[DFT-LDA] triclinic C₁₀H₁₀Cl₂CdN₆O₂ (space group P1̄), (001) in-plane biaxial strain of +2.4%: calculated E_g^dir = 2.474 eV
[B1WC] tetragonal Au₂CdGeS₄ (space group I4̄2m), keeping the Ag₂CdGeS₄ lattice: calculated E_g^dir = 0.364 eV
[HSE06+D3] C4H4I2 (space group P-1): calculated E_g^dir = 3.896 eV
[DFT-LDA] triclinic Cu₂GeS₃TeZn (space group P1) (remark: doubtful: the gap is so narrow that the bands may be crossed or inverted): calculated E_g^dir = 0.046 eV